Simulation summary

When BeGeAsP (Cc) is calculated with DFT-HSE06, the computed E$_{g}$^dir is 1.73 eV and the computed band gap with SOC is 1.33 eV.
When Sn$_{2}$ClF$_{3}$ (P2$_{1}$/m) is calculated with DFT-HSE06, the computed E$_{g}$^dir is 3.97 eV, the computed band gap with SOC is 3.94 eV and the computed spin-orbit-corrected direct band-gap energy is 3.95 eV.
When Bi$_{2}$TmO$_{4}$I (P4/mmm) is calculated with GW (G0W0@r2SCAN) (remark: 4f levels left out), the computed E$_{g}$^dir is 3.26 eV, the quasiparticle weight at the valence band maximum is 0.79 and the QP renormalization factor Z$_{CBM}$ is 0.83.
We ran DFT-HSE06 on Na2S5 (Pba2) and found that its computed E$_{g}$^dir is 2.64 eV and its computed band gap with SOC is 2.52 eV.
We ran DFT-HSE06 on Cs3OsN3 (P63/m) and found that its computed E$_{g}$^dir is 3.21 eV, its computed band gap with SOC is 3.19 eV and its computed spin-orbit-corrected direct band-gap energy is 3.19 eV.
We ran DFT-HSE06 on CoPO$_{4}$ (Pca2$_{1}$) and found that its computed E$_{g}$^dir is 3.05 eV.
When CaNi2O3(O2) (Pmmn) is calculated with DFT-HSE06, the computed E$_{g}$^dir is 1.84 eV.
When ThZrN2Te (P21/m) is calculated with DFT-HSE06, the computed E$_{g}$^dir is 2.53 eV, the computed band gap with SOC is 1.76 eV and the computed spin-orbit-corrected direct band-gap energy is 2.43 eV.